Within r²SCAN, trigonal Ni3CuAl6 [P3m1] (+0.75% shear strain between [1-100] and [0001]) is found to have a DOS within ~0.2 eV of E_F of 0.223 states/eV per atom, a strain energy per atom of 0.232 meV per atom and a τ of 0.720 GPa. Within HSE12, orthorhombic LuHfNi2Ga4 [Amm2] is found to have a calculated band gap of 0.0 eV. monoclinic Rb2PdSSe [C2/m] (C2/m order with 50% unlike pairs) was studied in PBEsol, where its heat of formation equals -0.9 eV/atom. Within SevenNet-0 (machine-learned potential), orthorhombic AgFe2SbTe4 [Aem2] (-1.2% biaxial strain in the (001) plane) is found to have a strain energy per atom of 0.650 meV per atom and a direction-averaged in-plane stress σ_ip (positive for tension) of -0.267 GPa.